At the DFT (PBEsol) level, the TiC(100)-supported Mo_5 cluster (bare support) (lowest-lying isomer found, unreacted with the support) (remark: the same calculation in r2SCAN+rVV10 missed its lab check) shows an Eb/n relative to isolated adatoms (positive = attractive) of 1.13 eV, a dissociation energy for loss of one atom as an isolated adatom of 0.73 eV, an E_form per atom (vs. bulk metal) of 1.55 eV and a binding energy per atom relative to free atoms (positive = bound) of 5.57 eV. At the DFT (PBEsol) level, Re_5 cluster adsorbed on W(110) (lowest-lying isomer found, unreacted with the support) (remark: the same calculation in r2SCAN+rVV10 missed its lab check) shows an Eb/n relative to isolated adatoms (positive = attractive) of 0.27 eV, a dissociation energy for loss of one atom as an isolated adatom of 0.36 eV, an E_form per atom (vs. bulk metal) of 0.89 eV, a binding energy per atom relative to free atoms (positive = bound) of 7.89 eV and an E_3 + E_2 − EN (adsorbed clusters, N the total number of atoms) of 1.03 eV. At the DFT (PBEsol) level, a 3-atom Ru cluster on monolayer MoSe2 (lowest form found, unreacted with the surface) (remark: the same calculation in r2SCAN+rVV10 missed its lab check) shows an Eb/n relative to isolated adatoms (positive = attractive) of 1.00 eV, an E_form per atom (vs. bulk metal) of 3.42 eV and a binding energy per atom relative to free atoms (positive = bound) of 4.34 eV. At the RPBE level, a 5-atom Al cluster on Ag(111) (lowest form found, unreacted with the surface) (remark: the same calculation in r2SCAN+rVV10 missed its lab check) shows an Eb/n relative to isolated adatoms (positive = attractive) of 0.69 eV, a dissociation energy for loss of one atom as an isolated adatom of 1.06 eV, an E_form per atom (vs. bulk metal) of 0.44 eV, a binding energy per atom relative to free atoms (positive = bound) of 2.72 eV and an E_3 + E_2 − EN (adsorbed clusters, N the total number of atoms) of 1.38 eV.